First-principles data

[r2SCAN] double perovskite LiLa2NbO6: shortest Nb–X distance (X in the first shell) = 1.984 Å, longest Nb–neighbour distance in the first coordination sphere = 1.997 Å
[PET-OMAD-S (machine-learned potential)] cubic HfAuAl in #216: longitudinal sound speed in the polycrystalline material = 4.466 km/s, vt (polycrystal) = 2.400 km/s, elastic-constant Debye temperature TD = 293.6 K
[PBEsol] orthorhombic Cu2CdGeS2Se2 in #42: formation energy per atom = -0.4 eV atom⁻¹
[HSE06] hexagonal strontium difluoride in #189, on the lattice of BaF2: computed min. direct gap = 7.933 eV